Computed values

Within DFT (LDA), Zn2SSe (P4/mmm) (remark: doubtful) is found to have an average electron speed at the Fermi level of 4.249 10⁵ m/s.